{"formula": "TaInBaO5", "case": "slab cut parallel to the (110) plane, thickness ≈ 11 Å, indices referred to the ordered cell, Pb substituted for the outermost Ba", "xc": "DFT-HSE06", "calculated Eg (direct) [eV]": 4.199}
{"formula": "Ta3Ba2NaO9", "sg": "P-3m1, no. 164", "case": "neutral interstitial B atom, 30-atom host supercell, chemical potentials taken from the elemental phases", "xc": "DFT-PBEsol", "formation energy [eV]": 4.00}
{"formula": "YScN2", "sg": "Pmm2", "case": "S substituting for N (site 7 of 8), 1 in 16", "xc": "DFT-r2SCAN", "cell length a [angstrom]": 4.786, "unit cell dimension b [angstrom]": 4.754, "length of lattice vector c [angstrom]": 9.497, "average bond length at the dopant site (6 nearest neighbors) [angstrom]": 2.539, "volume change per atom [%]": 2.884}
{"formula": "wurtz-stannite CdAg2GeS4", "case": "substitutional vanadium on the Ag site, substitution level 1/8", "xc": "DFT (LDA)", "remark": "doubtful: it includes the strain energy of another functional's geometry", "substitutional energy [eV]": 0.64}
{"formula": "(100)-oriented InAg2MgBa surface", "sg": "I-4m2, no. 119", "case": "t_film = 9.0 Å", "xc": "PET-MAD-S 1.6 (machine-learned potential)", "surface formation energy [J/m2]": 0.73}
{"formula": "Ag2BeSiTe4", "sg": "I-4, no. 82", "case": "substitutional Au on the Ag site (site 1 of 2), substitution level 1/16", "xc": "PET-OMAD-S (machine-learned potential)", "substitutional energy [eV]": 0.25}
{"formula": "ordered Hf0.875Ti0.125C", "sg": "P4/mmm, no. 123", "case": "neutral vacancy on the C sublattice (site 2 of 4), 32-atom host supercell, chemical potentials taken from the elemental phases", "xc": "MACE-MPA-0 (machine-learned potential)", "formation energy [eV]": 1.56}
{"formula": "(100)-oriented SnKH surface", "sg": "Ama2, no. 40", "case": "t_film = 14.0 Å", "xc": "DFT (LDA)", "ionization energy [eV]": 3.06}
{"formula": "Mo4WNb2", "sg": "R3m, no. 160", "case": "substitutional vanadium on the Mo site (next to 4 Mo and 4 Nb), substitution level 1/16", "xc": "MACE-MPA-0 (machine-learned potential)", "substitutional energy [eV]": -0.07}
{"formula": "Ti4MnBi2", "sg": "I4/mcm", "xc": "DFT-r2SCAN", "remark": "doubtful: it includes the strain energy of another functional's geometry", "formation energy from the elements [eV/atom]": -0.28}
{"formula": "Mg2Sc3Ag3", "sg": "P-1", "case": "neutral Ag-on-Sc antisite (next to 6 Ag, 4 Mg and 4 Sc), 32-atom cell, from the pure elements", "xc": "PET-OMat-S (machine-learned potential)", "formation energy [eV]": 0.19}
{"formula": "Zr2SiGeO8", "sg": "I-4m2", "xc": "SevenNet-0 (machine-learned potential)", "c44 [GPa]": 72.36, "Poisson's ratio from the Hill-averaged bulk and shear moduli": 0.315, "longitudinal acoustic velocity (polycrystalline average) [km s⁻¹]": 7.895, "polycrystalline transverse sound velocity [km s⁻¹]": 4.101, "elastic Debye temperature θD [K]": 600.5}